compound & symmetry & method & result \\
\hline
Hf5NbRu4 & P4/mmm, no. 123 & r2SCAN & Hf 5d partial density of states at the Fermi level per eV per Hf atom 0.33; Nb 4d partial density of states at the Fermi level per eV per Nb atom 0.99; Ru 4d partial density of states at the Fermi level per eV per Ru atom 0.15 \\
TiVW & P4/nmm & r2SCAN & Ti 3d partial density of states at the Fermi level per eV per Ti atom 0.97; V 3d partial density of states at the Fermi level per eV per V atom 1.22; W 5d partial density of states at the Fermi level per eV per W atom 0.70 \\
MgVFe4 & F-43m, no. 216 & r2SCAN & V 3d partial density of states at the Fermi level per eV per V atom 0.27; Fe 3d partial density of states at the Fermi level per eV per Fe atom 0.26 \\
Mn4ZnInN2 & P-6m2, no. 187 & r2SCAN & Mn 3d partial density of states at the Fermi level per eV per Mn atom 0.34; Zn 3d partial density of states at the Fermi level per eV per Zn atom 0.007; In 5s partial density of states at the Fermi level per eV per In atom 0.12; In 5p partial density of states at the Fermi level per eV per In atom 0.26; N 2p partial density of states at the Fermi level per eV per N atom 0.17 \\
Hf3Zr3NbN8 & R-3m, no. 166 & r2SCAN & Hf 5d partial density of states at the Fermi level per eV per Hf atom 0.24; Zr 4d partial density of states at the Fermi level per eV per Zr atom 0.44; Nb 4d partial density of states at the Fermi level per eV per Nb atom 0.92; N 2p partial density of states at the Fermi level per eV per N atom 0.10 \\
ordered Sc3.5Ga1.5N & Cmmm, no. 65 & r2SCAN & Sc 3d partial density of states at the Fermi level per eV per Sc atom 0.61; Ga 4s partial density of states at the Fermi level per eV per Ga atom 0.011; Ga 4p partial density of states at the Fermi level per eV per Ga atom 0.14; N 2p partial density of states at the Fermi level per eV per N atom 0.017 \\
LaCoSb2 & P4/nmm, no. 129 & r2SCAN & La 5d partial density of states at the Fermi level per eV per La atom 0.30; La 4f partial density of states at the Fermi level per eV per La atom 0.096; Co 3d partial density of states at the Fermi level per eV per Co atom 0.58; Sb 5s partial density of states at the Fermi level per eV per Sb atom 0.025; Sb 5p partial density of states at the Fermi level per eV per Sb atom 0.27 \\
LaCo5Zn7 & Imm2, no. 44 & r2SCAN & La 5d partial density of states at the Fermi level per eV per La atom 0.96; La 4f partial density of states at the Fermi level per eV per La atom 0.072; Co 3d partial density of states at the Fermi level per eV per Co atom 0.53; Zn 3d partial density of states at the Fermi level per eV per Zn atom 0.011 \\
Li2BaMg2Ge2 & R-3m, no. 166 & r2SCAN & Ba 5d partial density of states at the Fermi level per eV per Ba atom 0.15; Ge 4s partial density of states at the Fermi level per eV per Ge atom 0.001; Ge 4p partial density of states at the Fermi level per eV per Ge atom 0.079 \\
PdAg4Au7 & P-1, no. 2 & r2SCAN & Pd 4d partial density of states at the Fermi level per eV per Pd atom 0.31; Ag 4d partial density of states at the Fermi level per eV per Ag atom 0.043; Au 5d partial density of states at the Fermi level per eV per Au atom 0.074 \\
Ca2IrZn3 & P6_3/mmc, no. 194 & r2SCAN & Ca 3d partial density of states at the Fermi level per eV per Ca atom 0.57; Ir 5d partial density of states at the Fermi level per eV per Ir atom 0.59; Zn 3d partial density of states at the Fermi level per eV per Zn atom 0.012 \\
Y3Zn4Sn4 & Immm, no. 71 & r2SCAN & Y 4d partial density of states at the Fermi level per eV per Y atom 0.67; Zn 3d partial density of states at the Fermi level per eV per Zn atom 0.008; Sn 5s partial density of states at the Fermi level per eV per Sn atom 0.011; Sn 5p partial density of states at the Fermi level per eV per Sn atom 0.14 \\